First-principles data

- amorphous InGaZnO₄ with a low mass density of 5.53 g cm⁻³, Ga atom (neighbours O at 1.83, 1.83 and 1.86 Å; H at 1.67 Å; nearest metal In at 3.03 Å; 1.67 Å from the defect) at an O vacancy holding two H (charge +2; as one H on metal and a hydroxyl; the missing O was bonded to 2 In, 1 Ga and 1 Zn; nearest metals Ga at 1.7 Å, Zn at 2.0 Å, In at 2.6 Å, In at 2.9 Å and Ga at 3.1 Å): HSE06 on r²SCAN geometries (remark: such values missed their lab check; a learned potential made the glass) nuclear quadrupole coupling constant C_Q of ⁷¹Ga -16.2 MHz, asymmetry parameter η of the electric field gradient tensor 0.65